Calculated properties

We ran r2SCAN meta-GGA on the (100) surface of MgHg2Te3 (I-4m2) (9.2 Å film) and found that its electron affinity χ is 4.13 eV.

We ran DFT (PBE) on the (10-10) NiFe surface (R-3m) (4.4 Å film) and found that its density of states within about 0.2 eV of the Fermi energy is 1.171 states/eV per atom, its spin polarisation of the electronic states near the Fermi level is -69.57 % and its maximum site-projected spin moment is 2.879 μ_B.

When the (100) Si3GeSn2 surface (Imm2) (4.1 Å film, hydrogen-capped) is calculated with HSE06@PBE, the electron affinity χ is 3.12 eV.

When In2GaTe3 (Immm) is calculated with r2SCAN meta-GGA, the density of states within about 0.4 eV of the Fermi energy is 0.370 states/eV per atom.